DFT results

* orthorhombic CaCu2In (space group Pmma, No. 51): r²SCAN In NQCC (absolute value) 70.5 MHz, In NQR frequency ν_NQR (highest line) 11.6 MHz
* Ba2NbSbO6 (space group Pmmn): r²SCAN Nb NQCC (absolute value) 47.6 MHz, Nb NQR frequency ν_NQR (highest line) 7.49 MHz, Sb-site Vzz -30.2 ×10²¹ V/m², asymmetry parameter of the electric field gradient at Sb 0.54, Sb NQCC (absolute value) 397 MHz, Sb NQR frequency ν_NQR (highest line) 113 MHz
* trigonal Y2SiBr2 (space group P-3m1, No. 164): r²SCAN+rVV10 Br NQCC (absolute value) 14.1 MHz, Br NQR frequency ν_NQR (highest line) 7.07 MHz
* Nd2CuScS5 (space group Cmc21): r²SCAN Sc NQCC (absolute value) 13.1 MHz, Sc NQR frequency ν_NQR (highest line) 2.74 MHz
* LiPaAsN (space group P4/nmm): r²SCAN As NQCC (absolute value) 1.74 MHz, As NQR frequency ν_NQR (highest line) 0.870 MHz, N-site Vzz 0.20 ×10²¹ V/m², asymmetry parameter of the electric field gradient at N 0.00, N NQCC (absolute value) 0.099 MHz, N NQR frequency ν_NQR (highest line) 0.074 MHz
* tetragonal Lu2MoO6 (space group I41/acd, No. 142): r²SCAN Mo NQCC (absolute value) 6.82 MHz, Mo NQR frequency ν_NQR (highest line) 2.05 MHz
* rhombohedral Mg2Zr2Rh3 (space group R-3m, No. 166): r²SCAN Zr NQCC (absolute value) 35.2 MHz, Zr NQR frequency ν_NQR (highest line) 10.6 MHz
* tetragonal In3IBr2 (space group I4/mmm, No. 139): r²SCAN+rVV10 Br NQCC (absolute value) 0.701 MHz, Br NQR frequency ν_NQR (highest line) 0.350 MHz
* monoclinic C6H16Cl6HfN2S2 (space group P21/c, No. 14): r²SCAN+rVV10 Hf NQCC (absolute value) 205 MHz, Hf NQR frequency ν_NQR (highest line) 41.2 MHz, S-site Vzz 17.9 ×10²¹ V/m², asymmetry parameter of the electric field gradient at S 0.86, S NQCC (absolute value) 30.1 MHz, S NQR frequency ν_NQR (highest line) 16.8 MHz
* orthorhombic V2CrCo3 (space group Cmmm, No. 65): r²SCAN Cr NQCC (absolute value) 3.28 MHz, Cr NQR frequency ν_NQR (highest line) 1.67 MHz
* AuInSb2 (space group P2/m): r²SCAN+rVV10 Sb NQCC (absolute value) 100 MHz, Sb NQR frequency ν_NQR (highest line) 27.0 MHz
* orthorhombic La2Co2Ag (space group Cmmm, No. 65): r²SCAN Co NQCC (absolute value) 29.5 MHz, Co NQR frequency ν_NQR (highest line) 6.16 MHz, Ag-site Vzz -11.6 ×10²¹ V/m², asymmetry parameter of the electric field gradient at Ag 0.13
* tetragonal Y2AgIn (space group P4/mmm, No. 123): r²SCAN In NQCC (absolute value) 162 MHz, In NQR frequency ν_NQR (highest line) 27.0 MHz
* rhombohedral Sr2Pd3Ge (space group R-3m, No. 166): r²SCAN Pd NQCC (absolute value) 124 MHz, Pd NQR frequency ν_NQR (highest line) 36.9 MHz, Ge-site Vzz 3.72 ×10²¹ V/m², asymmetry parameter of the electric field gradient at Ge 0.00, Ge NQCC (absolute value) 17.6 MHz, Ge NQR frequency ν_NQR (highest line) 2.93 MHz
* YScRuO6 (space group P-31c): r²SCAN O NQCC (absolute value) 2.92 MHz, O NQR frequency ν_NQR (highest line) 0.844 MHz
* cubic Cs2CaPuCl6 (space group Fm-3m, No. 225): r²SCAN+U Ca NQCC (absolute value) 0.067 MHz, Ca NQR frequency ν_NQR (highest line) 0.014 MHz, Cl-site Vzz 2.83 ×10²¹ V/m², asymmetry parameter of the electric field gradient at Cl 0.07, Cl NQCC (absolute value) 5.58 MHz, Cl NQR frequency ν_NQR (highest line) 2.79 MHz
* monoclinic C22H8I2O2 (space group P21/c, No. 14): r²SCAN+rVV10 I NQCC (absolute value) 1861 MHz, I NQR frequency ν_NQR (highest line) 556 MHz
* monoclinic RbNaHgI4 (space group P21/m, No. 11): r²SCAN+rVV10 Na NQCC (absolute value) 1.61 MHz, Na NQR frequency ν_NQR (highest line) 0.814 MHz
* monoclinic Cs2MnRhS4 (space group C2/c, No. 15): r²SCAN+rVV10 Mn NQCC (absolute value) 20.8 MHz, Mn NQR frequency ν_NQR (highest line) 6.11 MHz, Rh-site Vzz -12.9 ×10²¹ V/m², asymmetry parameter of the electric field gradient at Rh 0.37
* rhombohedral Na2SrAg2As2 (space group R-3m, No. 166): r²SCAN Sr NQCC (absolute value) 3.20 MHz, Sr NQR frequency ν_NQR (highest line) 0.534 MHz, Ag-site Vzz 17.9 ×10²¹ V/m², asymmetry parameter of the electric field gradient at Ag 0.00, As-site Vzz -6.97 ×10²¹ V/m², asymmetry parameter of the electric field gradient at As 0.00
* SmCo3B2 (space group P6/mmm): r²SCAN B NQCC (absolute value) 0.146 MHz, B NQR frequency ν_NQR (highest line) 0.073 MHz
* InZr2(PO4)3 (space group R-3c): r²SCAN Zr NQCC (absolute value) 9.72 MHz, Zr NQR frequency ν_NQR (highest line) 2.92 MHz, P-site Vzz -0.46 ×10²¹ V/m², asymmetry parameter of the electric field gradient at P 1
* tetragonal CaScIn2 (space group P4/mmm, No. 123): r²SCAN Ca NQCC (absolute value) 0.199 MHz, Ca NQR frequency ν_NQR (highest line) 0.043 MHz, In-site Vzz -13.9 ×10²¹ V/m², asymmetry parameter of the electric field gradient at In 0.32, In NQCC (absolute value) 260 MHz, In NQR frequency ν_NQR (highest line) 43.0 MHz
* rhombohedral KLiGa2H8 (space group R-3, No. 148): r²SCAN Li NQCC (absolute value) 0.010 MHz, Li NQR frequency ν_NQR (highest line) 0.005 MHz, Ga-site Vzz 1.15 ×10²¹ V/m², asymmetry parameter of the electric field gradient at Ga 0.00, Ga NQCC (absolute value) 4.76 MHz, Ga NQR frequency ν_NQR (highest line) 2.38 MHz
* tetragonal CsIF8 (space group P4/nmm, No. 129): r²SCAN I NQCC (absolute value) 52.2 MHz, I NQR frequency ν_NQR (highest line) 15.7 MHz
* tetragonal ZrMnNi6 (space group P4/mmm, No. 123): r²SCAN Mn NQCC (absolute value) 2.39 MHz, Mn NQR frequency ν_NQR (highest line) 0.717 MHz
* Ca3AuAl3Si2 (space group P-62m): r²SCAN Al NQCC (absolute value) 4.27 MHz, Al NQR frequency ν_NQR (highest line) 1.23 MHz, Si-site Vzz -4.52 ×10²¹ V/m², asymmetry parameter of the electric field gradient at Si 0.00
* orthorhombic KGe3AsP2 (space group Pmc21, No. 26): r²SCAN+rVV10 As NQCC (absolute value) 54.4 MHz, As NQR frequency ν_NQR (highest line) 28.1 MHz
* rhombohedral NiPdPt2 (space group R-3m, No. 166): r²SCAN Pd NQCC (absolute value) 45.1 MHz, Pd NQR frequency ν_NQR (highest line) 13.5 MHz
* orthorhombic BiNiSe (space group Pmn21, No. 31): r²SCAN Ni NQCC (absolute value) 8.12 MHz, Ni NQR frequency ν_NQR (highest line) 4.19 MHz, Se-site Vzz 10.1 ×10²¹ V/m², asymmetry parameter of the electric field gradient at Se 0.93
* tetragonal Hf2TiN3 (space group I4/mmm, No. 139): r²SCAN Ti NQCC (absolute value) 6.88 MHz, Ti NQR frequency ν_NQR (highest line) 1.47 MHz
* orthorhombic LaNiAl (space group Pnma, No. 62): r²SCAN Ni NQCC (absolute value) 29.6 MHz, Ni NQR frequency ν_NQR (highest line) 14.9 MHz, Al-site Vzz -1.56 ×10²¹ V/m², asymmetry parameter of the electric field gradient at Al 0.56, Al NQCC (absolute value) 5.52 MHz, Al NQR frequency ν_NQR (highest line) 1.57 MHz